Nb incorporated on the Hf sublattice (NbHf) in monoclinic hafnium dioxide (P2<sub>1</sub>/c) (charge 0, spin 1/2, about C1 symmetry, nucleus: Hf with 7 O at 2.05 to 2.24 Å, 3.4 Å from the atom with the most spin) was studied in r2SCAN on HSE06 geometries (remark: hardly checked against measurements for such a metal; the isotropic part lacks core polarization), where its isotropic component of the ¹⁷⁷Hf hyperfine tensor equals 5.15 MHz and its axial part (A∥ − A<sub>iso</sub>)/2 of the ¹⁷⁷Hf hyperfine tensor equals 0.49 MHz.
the reaction AlH3(N(CH3)3)* → AlH2(N(CH3)3)* + H* on Ir(111) precovered with 6.8 Cl per nm² (1.03 nm² cell) was studied in optB88-vdW//rev-vdW-DF2 (remark: the same calculation in rev-vdW-DF2 missed its lab check on clean surfaces' barriers; the saddle has no imaginary mode on a rigid slab), where its apparent activation barrier, referenced to the gas-phase reactant equals -4.58 eV.
Within HSE06 on r2SCAN geometries, a Ga atom (bonded to 4 O; 3.61 Å from the defect) at an O vacancy (charge 0; the missing O was bonded to 1 In and 2 Ga; nearest metals Ga at 1.5 Å, Ga at 1.8 Å, In at 2.9 Å, In at 2.9 Å and Zn at 3.2 Å) in a-InGaZnO (In:Ga:Zn = 1:2:1) (remark: such values missed their lab check; a learned potential made the glass) is found to have a ⁷¹Ga quadrupole coupling constant (C_Q) of 16.8 MHz.
A W atom (bonded to 5 Se at 2.50 to 2.52 Å; 2.6 Å from the defect's centre; 3.1 Å into the monolayer WSe2 from the other interface) at a Se vacancy (charge -1; spin moment 1 μB; 1.6 Å into the monolayer WSe2 from the interface) in a stack of amorphous HfO2 on monolayer WSe2 was studied in PBEsol ΔSCF on HSE06+D3(BJ) geometries (remark: atoms' shifts narrowly missed their lab check; one small model of the interface; the mean of any spin-split line), where its change in the same atom's W 4f binding energy on introducing the defect equals -0.65 eV.
The B-vacancy pair (BC–VC) in 4H-carborundum (C(k) and C(k) sites, total magnetization 1 μ_B (q = 0) and 0 μ_B (q = -1)) was studied in DD-r2SCAN, where its total mass-weighted distortion ΔQ (0/-1) equals 1.90 amu^½ Å and its maximum atomic displacement between charge states 0 and -1 equals 0.17 Å.
the protolytic elimination of HCl from BCl<sub>2</sub>OCH<sub>3</sub> + CH<sub>3</sub>OH to form BCl(OCH<sub>3</sub>)<sub>2</sub> in the gas phase was studied in CCSD(T)//ωB97X-D3(BJ), where its Δ<sub>r</sub>H(298 K) equals -56.6 kJ mol⁻¹.
The reaction N-H* + SiHMe(OEt)2 → N-SiHMe(OEt)* + EtOH (first ligand exchange) on β-Si3N4(0001) with 6.0 NH2 and 6.0 NH per nm² (1.50 nm² cell) was studied in HSE06-D3(BJ)//r2SCAN+rVV10 with a CCSD(T) cluster correction (remark: not checked against measurements), where its adsorption energy E<sub>ads</sub> of the reactant (negative = exothermic) equals -0.73 eV, its reaction energy from separated reactants to separated products equals -0.03 eV, its E(adsorbed products before desorption) − E(separated reactants) equals -0.17 eV and its energy of desorption of the volatile reaction product equals 0.14 eV.
an additional N atom in a-TiN (single cell, most stable site, neighbours Ti 1.97, 2.01, 2.06, 2.18, 2.37 Å, no ZPE) was studied in PBEsol on rescaled r2SCAN geometries (remark: not checked against measurements; a most stable site has a host atom moved to another place, and a lower one may have been missed; a learned potential made the glass), where its solution energy E<sub>s</sub> per dissolved atom at the energetically preferred site, from N<sub>2</sub> gas equals -2.35 eV.
Within rev-vdW-DF2, AlH<sub>2</sub>Br adsorbed on Al-terminated D023-ZrAl<sub>3</sub>(110) is found to have a ΔE<sub>ZPE</sub> upon adsorption of 0.05 eV, a q<sub>ads</sub> (Bader) of -1.19 e, an adsorption-induced work function change at a coverage of one adsorbate per 1.47 nm² of 0.37 eV and a harmonic ν<sub>max</sub> of the adsorbate of 1283 1/cm.
An O atom (bonded to 3 In; to 4 In without the defect; 2.45 Å from the defect) at interstitial H (charge +1; as a hydroxyl; nearest metals In at 2.6 Å, In at 2.6 Å, In at 2.6 Å, Ga at 2.7 Å and In at 2.8 Å) in amorphous In-Ga-Zn oxide (In:Ga:Zn = 3:1:1) was studied in LAK on r2SCAN geometries (remark: such values missed their lab check; a learned potential made the glass; includes a lasting rearrangement of the glass), where its ¹⁷O quadrupolar coupling constant C_Q equals 3.91 MHz.
A Zn atom (bonded to 4 O; 3.56 Å from the defect) at an O vacancy (charge +2; the missing O was bonded to 1 In and 2 Zn; nearest metals Zn at 2.0 Å, Zn at 2.1 Å, In at 2.2 Å, Zn at 3.4 Å and Zn at 3.6 Å) in amorphous InZnO_x (In/Zn = 1/1) was studied in r²SCAN (remark: not checked against measurements; a learned potential made the glass; without the cell's charged background, about 0.2 eV higher per unit of positive charge; with the core hole its sign may differ), where its Zn 1s BE shift (initial state only) vs. mean Zn BE of the defect-free film equals 0.38 eV and its Zn 1s binding energy shift in the initial-state approximation, relative to the same atom without the defect equals 0.06 eV.
Within optB88-vdW//rev-vdW-DF2, CH<sub>2</sub>C(ads) on Ni<sub>2</sub>Al<sub>3</sub>(10-11) with Al termination (remark: the same calculation in rev-vdW-DF2 missed its lab check) is found to have a ΔE<sub>form</sub> (ref. CH<sub>4</sub>(g) and H<sub>2</sub>(g)) of 1.59 eV.